Calculated properties

Compound  Space group  Case  Method  Remark  Electron affinity by G0W0 [eV]  Ionisation energy by G0W0 at the most stable face [eV]
La5O2NS4  C2/m  (001) surface  G0W0 from r²SCAN, with the vacuum from r²SCAN  -  3.54  5.93
(310) tetragonal Ti₄SrBa₃O₁₂ surface  No. 107  -  G0W0 from r²SCAN, with the vacuum from r²SCAN  a learned potential puts a cut that couldn't be used 0.13 J/m² lower  2.95  6.50
(1015) tetragonal Na₂Th₈C₅N₁₈ surface  No. 139  -  G0W0 from r²SCAN, with the vacuum from r²SCAN  the crystal distorts in a learned potential  2.19  4.49